According to LDA, an ultrathin sheet of PtS2 (platinum disulfide) in #61 (layer count 4) has an electron affinity of 4.40 eV.